DFT results

β-Ga2O3 (C2/m), Sr on Ga's site, charge +1, spin 1, on the Ga site with 6 O at a mean 2.00 Å, about Cs symmetry, nucleus: Ga with 6 O at 1.93 to 2.08 Å, 4.11 Å from the atom with the most spin, mean of 2 alike / r2SCAN on HSE06 geometries (remark: a lower, rearranged state exists; the isotropic part lacks core polarization; in a test radical the isotropic part was over 25% off the all-electron value) / isotropic hyperfine parameter a(⁶⁹Ga) -17.6 MHz / dipolar hyperfine coupling T(⁶⁹Ga) (A∥ = A_iso + 2T) 1.05 MHz
non-crystalline In–Ga–Zn oxide with [In]:[Ga]:[Zn] = 5:1:6, In atom (bonded to 5 O at 2.12 to 2.34 Å), defect-free quenched configuration #6 / DFT-r2SCAN (remark: such values missed their lab check, which had only other elements; a learned potential made the glass) / ¹¹⁵In quadrupolar coupling constant C_Q 246 MHz / quadrupole asymmetry parameter η 0.43
unsupported (112) nanosheet comprising 8 cationic layers of t-HfO2 (P42/nmc), reference cell for hkl: 3.6 × 3.6 × 5.2 Å, adsorbate loading per face: 1 NH3 per 36 Å² / r2SCAN+rVV10 (remark: not checked against measurements; it may have no barrier to the lower form; only metastable) / abs. shear surface stress (along the 5.04 Å cell axis) 0.76 N/m
gadolinium-doped ZrO2, monoclinic P21/c polymorph, 12.5% cation-site substitution, 3.12% of O sites vacant as compensation, epitaxially strained to the (001) plane of the polar phase at +2% biaxial strain, in its own lowest-energy orientation, single Zr28Gd4O62 SQS / DFT (LDA) (remark: not checked against measurements) / min(a_pc, b_pc, c_pc) 5.145 angstrom / pseudocubic lattice parameter b_pc, with a_pc ≤ b_pc ≤ c_pc 5.166 angstrom / longest pseudocubic lattice parameter 5.333 angstrom
metallic silver (No. 225), chlorine interstitial defect, lowest-energy site, Cl coordinated by 6 Ag / DFT-r2SCAN / lowest of the three local vibrational mode energies of Cl (host atoms fixed) 29 meV / ħω_2 of Cl in the frozen host (ω_1 ≤ ω_2 ≤ ω_3) 29 meV / highest of the three localised-mode energies of chlorine (frozen host) 29 meV
amorphous gallium zinc oxide with an atomic Ga:Zn ratio of 1:5, Zn atom (bonded to 4 O; 2.47 Å from the defect) at an O vacancy with one H 2.5 Å away (charge -1; as H on metal; the missing O was bonded to 1 Ga and 3 Zn; the metals nearest to the vacant site are Ga at 1.6 Å, Zn at 1.6 Å, Zn at 1.7 Å, Zn at 2.5 Å and Ga at 3.2 Å) / DFT-r2SCAN (remark: not checked against measurements; a learned potential made the glass; metals trap two of the electrons, and in HSE06 such forms are almost never as stable as charge +1; without the cell's charged background, about 0.2 eV higher per unit of positive charge; with the core hole its sign may differ) / Zn 1s BE shift (initial state only) vs. mean Zn BE of the defect-free film 0.33 eV / Zn 1s BE shift (initial state only, same atom, defective minus pristine) 0.07 eV
alpha-quartz SiO2 (P3221), C on Si's site next to interstitial Li, charge 0, spin 1/2, about C1 symmetry, nucleus: Si with 4 O at 1.61 to 1.62 Å, 2.92 Å from the atom with the most spin / DFT-HSE06 (remark: the isotropic part lacks core polarization) / ²⁹Si A-tensor principal component of least magnitude -9.95 MHz / ²⁹Si hyperfine parameter A_2 (principal values ordered by magnitude) -10.3 MHz / ²⁹Si A-tensor eigenvalue of greatest magnitude -16.8 MHz
SiO2-covered 4H-SiC(11-20), O atom (bonded to 2 Si at 1.64 to 1.65 Å with an angle of 144°; 2.4 Å from the defect's centre; 3.9 Å into the amorphous SiO2 from the interface) at an O vacancy (charge 0; 3.9 Å into the amorphous SiO2 from the interface) in a stack / HSE06 ΔSCF (remark: atoms' shifts narrowly missed their lab check; one small model of the interface) / O 1s binding energy shift with respect to the same atom without the defect -0.28 eV